DFT results

Within PET-OMat-S (machine-learned potential), Mo2VRh (P4/mmm, #123) is found to have a formation energy per atom of 0.00 eV atom⁻¹. Pb4SeTe3 (Pmmm, #47) was studied in r²SCAN, where its formation energy per atom equals -0.54 eV atom⁻¹. Mg2TeS (Cm, #8) was studied in r²SCAN, where its formation energy per atom equals -1.31 eV atom⁻¹. LuPt2Al3 (P6/mmm, #191) was studied in GGA-PBEsol, where its formation energy per atom equals -0.96 eV atom⁻¹. CsZnSbCl6 (P312, #149) was studied in r²SCAN, where its formation energy per atom equals -1.41 eV atom⁻¹. Within HSE, SrPbSe2 (R-3m, #166) is found to have a formation energy per atom of -1.42 eV atom⁻¹. Within revTPSS, Li2BaAsP (I4mm, #107) (remark: doubtful: it includes the strain energy of another functional's geometry) is found to have a formation energy per atom of -0.94 eV atom⁻¹. Ba2LuAsO6 (Fm-3m, #225) was studied in SevenNet-l3i5+D3(BJ) (machine-learned potential), where its formation energy per atom equals -2.72 eV atom⁻¹. Within r²SCAN, Ca2AgZn2 (Immm, #71) is found to have a formation energy per atom of -0.28 eV atom⁻¹. CaIr2SiP (I4mm, #107) was studied in BEEF-vdW, where its formation energy per atom equals -0.85 eV atom⁻¹. Within r²SCAN, Sn3SiGe4 (Amm2, #38) is found to have a formation energy per atom of 0.10 eV atom⁻¹. Within HSE, beta-Mg3As2 (P-3m1, #164) is found to have a formation energy per atom of -0.74 eV atom⁻¹. Measurements on Mg3As2 (phase not stated) find a formation enthalpy of -440 kJ/mol (298 K, Knudsen effusion mass spectrometry).